DFT results

Measurements on TlCNS (Pbcm) find a formation enthalpy of 6.8 kcal/mol (single crystal, 298 K). DFT-PBEsol predicts that TlCNS [Pbcm] has a ΔHf of 0.10 eV/atom.